DFT results

Formula, Symmetry, Functional, Density of states within about 0.4 eV of the Fermi level [states/eV per atom]
AgNi5Te8, I-4m2, SCAN+rVV10, 0.610